Simulation summary

formula	space group	system	theory	remark	result
orthorhombic barium copper silicide BaCu2Si	#59	-	SevenNet-l3i5 (machine-learned potential)	-	bulk modulus 53 GPa
rhombohedral rubidium iridium selenide RbIrSe2	#166	keeping the KIrSe2 lattice	PET-OMat-S+D3(BJ) (machine-learned potential)	-	lowest optical phonon frequency at Γ (imaginary shown as negative) 89.01 1/cm
tetragonal PbSiO4	#113	-	DD-PBE0	-	calculated bandgap energy 1.82 eV
orthorhombic Mg3SSe2	#71	under 5 GPa	DFT-HSE06	-	calculated bandgap energy 3.03 eV
orthorhombic MgCd3STe3	#38	-	PBEsol0	-	calculated bandgap energy 2.03 eV
monoclinic strontium calcium gold silicide Sr2CaAu3Si6	#12	-	DFT-PBEsol	-	lowest optical phonon frequency at Γ (imaginary shown as negative) 50.86 1/cm
NbVPt8	Cmmm	-	r2SCAN+D3(BJ)	-	cell volume per atom 15.0 Å^3/atom
cubic IrPTe	#198	-	LAK	-	cell volume per atom 19.1 Å^3/atom
rock salt AgCl	#225	-	GLLB-SC	-	harmonic mean of the directional hole effective masses 0.694 m0
trigonal TaWS2Se2	#156	-	DFT (LDA)	doubtful: it includes the strain energy of another functional's geometry	formation energy from the elements -0.90 eV/atom
trigonal titanium niobium molybdenum nitride TiNb2Mo2N5	#156	-	DFT-PBEsol	-	bulk modulus 339 GPa
orthorhombic LuCuOS	#67	-	AM05	-	harmonic mean of the directional hole effective masses 0.420 m0
rhombohedral scandium zinc aluminum oxide ScZn3AlO6	#160	-	DFT-PBEsol	-	elastic Debye temperature θD 510.2 K
Pt2PdCu3	P4/mmm	-	DFT-HSE06	-	density of states within about 0.2 eV of the Fermi energy 0.373 states/eV per atom
GaAl4P5	I-4	+1% biaxial strain in the (110) plane	DFT-r2SCAN	-	c-axis lattice parameter 5.529 Å; ρ_calc 2.660 g/cm³; average nearest-neighbor distance 2.376 Å; distance from phosphorus to the closest atom in its first coordination shell 2.376 Å; maximum distance from P to its first-shell neighbors 2.385 Å; strain perpendicular to the (110) plane -0.749 %
rhombohedral indium aluminum arsenide In3Al2As5	#160	-	SevenNet-l3i5+D3(BJ) (machine-learned potential)	-	cell volume per atom 26.3 Å^3/atom